First-principles data

At the r²SCAN+U level, CrSiF6 (P-1) shows a single-crystal elastic constant C24 of -12.1 GPa, a single-crystal elastic constant C25 of 13.5 GPa, a single-crystal elastic constant C26 of -0.9 GPa, a single-crystal elastic constant C34 of 17.3 GPa, a single-crystal elastic constant C35 of -7.5 GPa and a single-crystal elastic constant C36 of -2.5 GPa.